Ti3Mn2Cd (space group P4/mmm, tetragonal)
functional: r2SCAN meta-GGA
magnetic moment: 0.00 Bohr magnetons per atom

Fe3Pd4 (space group C2/m, monoclinic)
functional: r2SCAN meta-GGA
magnetic moment: 1.51 Bohr magnetons per atom

NaSc3Se4 (space group R-3m, rhombohedral)
functional: r2SCAN meta-GGA
magnetic moment: 0.00 Bohr magnetons per atom

Fe7Ni (space group Im-3m)
functional: r2SCAN meta-GGA
magnetic moment: 2.45 Bohr magnetons per atom

Sr2RhGa (space group R3m)
functional: optB86b-vdW
magnetic moment: 0.00 Bohr magnetons per atom

MnO(SeO4) (space group C2/c, monoclinic)
functional: r2SCAN meta-GGA
magnetic moment: 0.00 Bohr magnetons per atom

HgCdO2 (space group C2/m)
functional: r2SCAN+rVV10
magnetic moment: 0.00 Bohr magnetons per atom

P4Se3 (space group Pnma)
functional: r2SCAN+D4
magnetic moment: 0.00 Bohr magnetons per atom

CaHgIn2 (space group I4/mmm, tetragonal)
functional: r2SCAN meta-GGA
magnetic moment: 0.00 Bohr magnetons per atom

Fe6Ga2C (space group P4/mmm, tetragonal)
functional: r2SCAN meta-GGA
magnetic moment: 0.61 Bohr magnetons per atom

Sb2TeS5 (space group Cmcm)
functional: r2SCAN+D4
magnetic moment: 0.00 Bohr magnetons per atom

K2Ti4O9 (space group C2/m, monoclinic)
functional: HSE06 hybrid DFT
magnetic moment: 0.00 Bohr magnetons per atom

MnAlSi (space group I4mm, tetragonal)
functional: r2SCAN meta-GGA
magnetic moment: 0.00 Bohr magnetons per atom

Ba4Sr2Lu3Bi3O18 (space group Cm)
functional: r2SCAN meta-GGA
magnetic moment: 0.00 Bohr magnetons per atom

BeAl2O4 (space group Pnma)
functional: r2SCAN+rVV10
magnetic moment: 0.00 Bohr magnetons per atom

Pd3S (space group Cmcm, orthorhombic)
functional: r2SCAN+rVV10
magnetic moment: 0.00 Bohr magnetons per atom